TaWMo2N4 [P3m1], -1% uniaxial strain along [0001]
functional: PBEsol
avg. transverse strain ε_T: 0.249 %

TaNbTiN3 [P-6m2], +2% uniaxial strain along [11-20]
functional: PBE
avg. transverse strain ε_T: -0.439 %

Bi2Te2Se [R3m], -1.6% uniaxial strain along [1-100]
functional: PBE+D3(BJ)
avg. transverse strain ε_T: 0.545 %

GaAlO3 [R3c], +1.5% uniaxial strain along [0001]
functional: PBEsol
avg. transverse strain ε_T: -0.303 %

Ti3V2Ge3 [P63/mcm], +1.6% uniaxial strain along [0001]
functional: r2SCAN
avg. transverse strain ε_T: -0.162 %

NaBiTi2O6 [R3], -0.8% uniaxial strain along [0001]
functional: r2SCAN
avg. transverse strain ε_T: 0.120 %

RbCa4AsO3 [P-6m2], -0.8% uniaxial strain along [0001]
functional: PBE
avg. transverse strain ε_T: 0.080 %

SnSi2Ge3 [P3m1], -1% uniaxial strain along [0001]
functional: PBEsol
avg. transverse strain ε_T: 0.194 %

ScAlN2 [P3m1], -3.6% uniaxial strain along [11-20]
functional: PBEsol
avg. transverse strain ε_T: 1.290 %

In2AlAs3 [P3m1], -2.4% uniaxial strain along [11-20]
functional: PBEsol
avg. transverse strain ε_T: 0.651 %

GeSi4C5 [I-4m2], -1.2% uniaxial strain along [110]
functional: PBEsol
avg. transverse strain ε_T: 0.323 %

wurtzite GaP [P63mc], +2.4% uniaxial strain along [11-20]
functional: PBE
avg. transverse strain ε_T: -0.496 %

Ge3Si [P-6m2], -3% uniaxial strain along [0001]
functional: r2SCAN
avg. transverse strain ε_T: 0.435 %

10H-ZnS [P63mc], +1.2% uniaxial strain along [0001]
functional: PBE
avg. transverse strain ε_T: -0.268 %

chalcopyrite-type ZnSnP2, -3% uniaxial strain along [001]
functional: PBEsol
avg. transverse strain ε_T: 1.050 %

ScBP2 [P-3m1], +1.5% uniaxial strain along [0001]
functional: PBE+D3(BJ)
avg. transverse strain ε_T: -0.311 %

Si6C [R3m], -0.75% uniaxial strain along [11-20]
functional: PBEsol
avg. transverse strain ε_T: 0.185 %

Zn5Ga [P-6m2], -1.5% uniaxial strain along [1-100]
functional: PBEsol
avg. transverse strain ε_T: 0.912 %

wurtzite CuCl [P63mc], -2% uniaxial strain along [1-100]
functional: PBE
avg. transverse strain ε_T: 0.760 %

Y3InN4 [R-3m], -0.8% uniaxial strain along [0001]
functional: r2SCAN
avg. transverse strain ε_T: 0.168 %

NbO2 [I41/amd], +1.5% uniaxial strain along [001]
functional: PBEsol
avg. transverse strain ε_T: -0.087 %

Ba4BiAsSb2O12 [I4/mmm], +1% uniaxial strain along [001]
functional: PBEsol
avg. transverse strain ε_T: -0.215 %

LiFeAs [P4/nmm], +0.5% uniaxial strain along [001]
functional: PBEsol
avg. transverse strain ε_T: -0.105 %

MnRuCo2Pb2 [P-3m1], +0.75% uniaxial strain along [1-100]
functional: PBE
avg. transverse strain ε_T: -0.283 %

ZrReSe4 [P-6m2], +2.4% uniaxial strain along [11-20]
functional: PBE+D3(BJ)
avg. transverse strain ε_T: -0.963 %

RuCo2NiSi8 [R3m], -1% uniaxial strain along [0001]
functional: PBE
avg. transverse strain ε_T: 0.310 %

ScSr2TaO6 [Pmm2], +1.5% uniaxial strain along [100]
functional: PBE
avg. transverse strain ε_T: -0.327 %

Al4ZrC4 [P-3m1], -2% uniaxial strain along [1-100]
functional: r2SCAN
avg. transverse strain ε_T: 0.451 %

α-Si3N4, +1.6% uniaxial strain along [11-20]
functional: PBE
avg. transverse strain ε_T: -0.382 %

anti-Ruddlesden–Popper Ca4As2O, -1% uniaxial strain along [001]
functional: PBEsol
avg. transverse strain ε_T: 0.194 %

Ba2SrTi3O9 [P3m1], +2% uniaxial strain along [1-100]
functional: PBE
avg. transverse strain ε_T: -0.568 %

MgCd5S6 [P31m], +1% uniaxial strain along [0001]
functional: r2SCAN
avg. transverse strain ε_T: -0.324 %